DFT results

formula, symmetry, functional, calculated electronic band gap [eV]
Ag4Ru6O19 (silver ruthenium oxide), "I23, no. 197", DFT-HSE06, 0.00